Calculated properties

HSE06 on r²SCAN+rVV10 geometries run on rs-AlN with 25 cation% Mg and 25 cation% Hf, cell and ions relaxed to zero stress, single Al24Mg12Hf12N48 SQS cell (remark: the same calculation in r2SCAN+rVV10 missed its lab check) finished: energy relative to the wurtzite-type (B4) structure = -34.8 meV per formula unit
G0W0@ωB97X-D3(BJ)//ωB97X-D3(BJ) run on gaseous SiCl2(NMe3), name: dichloro(trimethylamine)silicon (remark: not checked against measurements) finished: IE of occupied level 14, numbered from the top with degenerate levels merged = 21.2 eV, IE of occupied level 15, numbered from the top with degenerate levels merged = 24.0 eV, IE of occupied level 16, numbered from the top with degenerate levels merged = 24.1 eV, IE of occupied level 17, numbered from the top with degenerate levels merged = 24.5 eV, IE of occupied level 18, numbered from the top with degenerate levels merged = 30.2 eV